Crystal & Symmetry & Case & Theory & Remark & Result \\
\hline
Nd2Co3Al9 & Cmcm & interstitial H & r²SCAN & 4f moments left out & binding energy of a single interstitial H atom 0.45 eV; lattice volume expansion due to a single hydrogen interstitial 0.8 Å^3; Δμ_tot of the cell upon incorporation of a single H atom 0.00 μ_B \\
BiCdO2Br & I4mm & - & r2SCAN+rVV10 & - & net magnetic moment μ 0.00 Bohr magnetons per atom \\
AlSiCN & P3m1 & - & r²SCAN & - & E_f -0.93 eV per atom \\
LuYO2(O2) & Cm & - & HSE & - & calculated bandgap energy 5.85 eV \\